* molybdenum hemicarbide(010) surface (space group Pbcn), 9.1 Å slab: revPBE (remark: doubtful: it includes the strain energy of another functional's geometry) surface energy 2.9 J/m2
* CsBrF6 (space group R-3): HSE06@PBE calculated band gap 5.3 eV